{"formula": "FeNi₄SbTe₂", "sg": "Pc", "xc": "r²SCAN", "net magnetic moment [μB/atom]": 0.0}
{"formula": "SrCaSi", "sg": "Pnma", "xc": "HSE06", "calculated band gap [eV]": 0.9}
{"formula": "SrRu₃O₉", "sg": "P3̄m1", "case": "double counting: following, bands: pbesol, kelvin: 600", "xc": "PBEsol+DMFT at 600 K, paramagnetic", "paramagnet's gap by DMFT [eV]": 0.0, "mass enhancement by DMFT": 1.55, "electronic heat capacity coefficient γ by DMFT, per formula unit [mJ/(mol K²)]": 28.4, "paramagnet's largest lasting local moment along one axis by DMFT [μB]": 0.67, "largest instantaneous local moment along one axis by DMFT [μB]": 1.82}
{"formula": "NiAs-type TiSe", "xc": "r²SCAN", "bulk modulus [GPa]": 80}
{"formula": "FrNiO₂", "sg": "Cmce", "xc": "r²SCAN", "shear modulus [GPa]": 14, "Young's modulus [GPa]": 37}
{"formula": "KCoO₂(011) surface", "sg": "P1", "xc": "r²SCAN", "surface energy [J/m2]": 0.4}
{"formula": "CaV₄CoInSi", "sg": "I4/mmm", "xc": "r²SCAN", "calculated band gap [eV]": 0.0}
{"formula": "Ba6AuScHf4O18", "sg": "Immm", "xc": "r²SCAN", "formation energy [eV/atom]": -3.2}